hafnia, recoiling O atom, baddeleyite-type monoclinic phase with a < b < c and β = 99°, 192-atom cell, T = 0 K, one run, primary knock-on atom bonded to 3 Hf, launched with 22.6 eV at ~3° off [010] and 40° from head-on with a bonded neighbour, aimed to miss the O atom 2.5 Å ahead by 1.2 Å | r2SCAN molecular dynamics | potential energy relative to the perfect crystal at 27.69 fs 15.69 eV | potential energy relative to the perfect crystal at 41.2 fs 13.88 eV | potential energy relative to the perfect crystal at 63.52 fs 15.36 eV | potential energy relative to the perfect crystal at 95.12 fs 13.74 eV | potential energy relative to the perfect crystal at 138.59 fs 13.42 eV | potential energy relative to the perfect crystal at 209.28 fs 11.91 eV
gas-phase silylation Rh(MeCp)(chd) + SiH4 → Rh(SiH3)(chd) + MeCpH, MeCpH: 1-methylcyclopentadiene, chd: 1,3-cyclohexadiene | ωB97X-D3(BJ) | newly formed Rh–Si bond distance in product 1 2.30 Å | Mayer bond index for the Rh-Si bond formed in the first product 0.99 | Hirshfeld partial charge on the Rh atom of the first product 0.22 e | length of the newly formed H–C bond in the second product 1.11 Å | H–C Mayer bond order in the second product (new bond) 0.92
Sn-for-Ga substitution with extra F near the interface of a-SiO$_2$ capping a-InGaZnO$_4$ (model 2), z = 3.9 Å into amorphous InGaZnO$_4$, with z = 0 at interface 1 | hybrid DFT (HSE06) (remark: one site in one model; its depth differs with its charge; not checked against measurements) | binding energy relative to interstitial F 7.0 Å into amorphous InGaZnO$_4$, bound positive, Fermi level at the amorphous InGaZnO$_4$ valence band edge -0.12 eV
a-Ga$_2$O$_3$, O atom (bonded to 3 Ga; 2.61 Å from the defect) at an O vacancy holding two H (charge +2; as one H on metal and a hydroxyl; the missing O was bonded to 3 Ga; nearest metals Ga at 1.7 Å, Ga at 2.1 Å, Ga at 2.9 Å, Ga at 3.3 Å and Ga at 3.4 Å) | DFT (r2SCAN) (remark: such values missed their lab check; a learned potential made the glass) | C_Q(¹⁷O) 5.68 MHz | quadrupolar asymmetry parameter η$_Q$ 0.46